First-principles data

With rev-vdW-DF2//r2SCAN+rVV10, we obtain for CoCp(CO)2 adsorbed on α-quartz SiO2(0001) with 9.7 geminal silanols per nm² (intact molecule, surface coverage 0.70 nm^-2) (remark: the same calculation in r2SCAN+rVV10 missed its lab check) an adsorption energy E_ads (negative = exothermic) of -0.41 eV.